CoInAl4 in Pm, monoclinic; DFT-PBEsol; density of states within about 0.2 eV of the Fermi level: 0.400 states/eV per atom
PdV2Te6 in C2/m; r2SCAN+D3(BJ); density of states within about 0.2 eV of the Fermi level: 0.637 states/eV per atom
Zr3Ti3Sn2Ge in P-62m, hexagonal; DFT-PBEsol; formation energy: -0.7 eV/atom
CsLaCdCl6 in P312; DFT-r2SCAN; mean electron effective mass: 0.89 m_e
Mg6Te5Se in C2/m, monoclinic, uniaxial [010] strain of -3.6%, laterally clamped; DFT-HSE06; mean distance to the nearest neighbour: 2.813 Å; shortest distance from Mg to its first shell of neighbours: 2.754 Å; longest distance from Mg to its first shell of neighbours: 3.040 Å
TaIrNi2 in P4/mmm; DFT-PBEsol; bulk modulus: 277 GPa
SnPt3Te8 in C2/m; DFT (LDA); density of states within about 0.4 eV of the Fermi level: 0.382 states/eV per atom
Ir3Pt4Cu in P4/mmm, tetragonal; DFT-PBEsol; bulk modulus: 299 GPa
NbPb2 in Fddd, orthorhombic; SevenNet-l3i5 (machine-learned potential); volume: 25 Å³/atom
MnAu2Ag6 in P-1, triclinic; DFT-PBEsol; net magnetic moment: 0.5 μB/atom
Pb3SnSeTe2S in Pmm2, +0.8% biaxial strain in the (001) plane; PET-OMAD-S (machine-learned potential); volume: 30 Å³/atom
AgAu3Ga4O8 in R-3m, rhombohedral; DFT-PBEsol (remark: doubtful: the gap is so narrow that the bands may be crossed or inverted); theoretical band gap: 0.1 eV